BaRhIn (P21/c) was studied in DFT-r2SCAN, where its lightness in the CIE L*a*b* color space equals 76, its a* value equals 1, its b* (CIELAB color) equals 2 and its CIELAB chroma C* equals 2. Within r²SCAN+U, MnFeTi2O6 (P1) is found to have an elastic shear modulus of 69.0 GPa, a Young's modulus (Y) of 183 GPa, a Poisson ratio of 0.33, a crystallographic density D_x of 4.66 g/cm³, a bulk modulus B of 176 GPa and a universal anisotropy factor A_U of 0.37. Within DFT-r2SCAN, Au2Pt5La5 (No. 12) is found to have a volume-normalized absorption cross section of a small nanosphere in water (400–700 nm) of 15 μm²/μm³ and a volume-normalized absorption cross section of a small nanosphere in water (700–1350 nm) of 8.5 μm²/μm³. SnCaSiO5 (No. 15) was studied in DFT-r2SCAN, where its n-type DOS effective mass equals 0.44 m_0, its conduction band effective density of states N_c at 300 K equals 7.4e+18 cm⁻³, its energy of the next conduction band above the lowest one equals 2.56 eV, its m_h equals 3.0 m_0, its m_dh* equals 6.8 m_0 and its effective density of states in the valence band at 300 K equals 4.4e+20 cm⁻³. Within DFT-r2SCAN, CuNiFe2 (No. 47) is found to have a ħω_p (intraband, unscreened) of 6.73 eV, a lowest bare plasma energy over all polarisations of 6.38 eV, a ħω of the lowest plasmon of 11.93 eV, a negative of the ratio of the real to the imaginary part of the permittivity at 633 nm of 0.26, a solar energy absorption of an opaque layer of 34 % and a visible light transmittance of a 10 nm film of 22 %. Within DFT-r2SCAN, Ru2FeMn (No. 44) is found to have a mean net atomic charge of Mn from Bader analysis of 0.62 e, a mean net atomic charge of Fe from Bader analysis of 0.33 e and a mean net atomic charge of Ru from Bader analysis of -0.48 e. Within r²SCAN+U, Cr8Fe3MgO16 (No. 115) is found to have an in-plane electron effective mass m*_ab of 0.84 m_0 and a conduction-band effective mass along c of 1.7 m_0. Within DFT-r2SCAN, Cs3AcTa2O8 (P-3m1) is found to have an average Bader volume per Cs atom of 36.3 Å³, an average Bader volume per Ac atom of 22.3 Å³, an average Bader volume per Ta atom of 12.0 Å³ and an average Bader volume per O atom of 19.8 Å³. Within DFT-r2SCAN, BeLiAs (No. 129) is found to have an n-type DOS effective mass of 0.51 m_0, a conduction band effective density of states N_c at 300 K of 9e+18 cm⁻³, an energy of the next conduction band above the lowest one of 1.03 eV, a m_h of 0.32 m_0, a m_dh* of 1.8 m_0 and an effective density of states in the valence band at 300 K of 6.2e+19 cm⁻³. BaRh (Pnma) was studied in DFT-r2SCAN, where its lightness in the CIE L*a*b* color space equals 77, its a* value equals 0.00, its b* (CIELAB color) equals 3 and its CIELAB chroma C* equals 3. Within DFT-r2SCAN, GaAgMg (No. 189) is found to have an absorptive part of the interband relative permittivity at 3 eV of 11 and an absorptive part of the interband relative permittivity at 5 eV of 2.6. CuY2Si (No. 11) was studied in DFT-r2SCAN, where its magnetization M equals 0.22 μ_B/atom. Within r²SCAN+U shifted to the HSE06 gap, Li2MnO2F (P-1) is found to have a long-wavelength refractive index of 1.85, an optical permittivity ε_opt of 3.44, a refractive index at a wavelength of 589 nm of 1.90, a Δn (long-wavelength limit) of 0.289, a refractive-index anisotropy at 589 nm of 0.323 and a reciprocal dispersive power of 25. CsIO4 (No. 62) was studied in DFT-r2SCAN, where its ΔE(VB1–VB2) equals 0.00 eV. Within DFT-r2SCAN, ZnIrRh6 (No. 123) is found to have an E_f of -0.10 eV atom⁻¹. Within DFT-r2SCAN, Al2AgSr (No. 63) is found to have a number of electrons in occupied 4d states per Ag atom of 9.7, an E_F-referenced center of mass of the occupied Ag 4d partial DOS of -5.93 eV, a number of electrons in occupied 3p states per Al atom of 2.6 and an E_F-referenced center of mass of the occupied Al 3p partial DOS of -2.51 eV. Pd2LaBaSb2 (No. 164) was studied in r²SCAN+rVV10, where its stiffness coefficient c11 equals 132 GPa, its stiffness coefficient c12 equals 84.1 GPa, its stiffness coefficient c13 equals 37.1 GPa, its stiffness coefficient c33 equals 90.6 GPa, its stiffness coefficient c44 equals 30.2 GPa and its stiffness coefficient c14 equals 1.2 GPa. Ir4Fe2Y3 (No. 2) was studied in DFT-r2SCAN, where its E_f equals -0.71 eV atom⁻¹. Pt4CaSr2Ge3 (No. 115) was studied in DFT-r2SCAN, where its calculated band gap including spin-orbit coupling equals 0.00 eV. InYGe2 (No. 123) was studied in DFT-r2SCAN, where its bandwidth of hyperbolic dispersion equals 0.00 eV and its average imaginary part of the interband relative permittivity (800–2500 nm) equals 44. Ni3Pt4Sb (I4/mmm) was studied in DFT-r2SCAN, where its magnitude of m_s(Pt) with SOC equals 0.19 μ_B and its net spin magnetisation including spin-orbit coupling equals 2.97 μB per formula unit. Mo8WV3 (No. 71) was studied in DFT-r2SCAN, where its vanadium 3d density of states at the Fermi energy per eV per vanadium atom equals 0.67, its tungsten 5d density of states at the Fermi energy per eV per tungsten atom equals 0.36 and its molybdenum 4d density of states at the Fermi energy per eV per molybdenum atom equals 0.37. Within DFT-r2SCAN, ZrCoRhZn (F-43m) (remark: metallic, and in good metals electrons carry most of the heat) is found to have a K/μ of 2.69, a speed of longitudinal sound waves of 5.11 km/s, a S-wave velocity V_S of 2.55 km/s, a Debye sound velocity v_D of 2.86 km/s, a Debye temperature of 347 K and a minimum phonon thermal conductivity of 0.95 W m⁻¹ K⁻¹. Sn4AuCa5 (No. 123) was studied in DFT-r2SCAN, where its Re ε_r at 633 nm wavelength equals -7.8 and its imaginary part of the dielectric constant at a wavelength of 633 nm equals 10.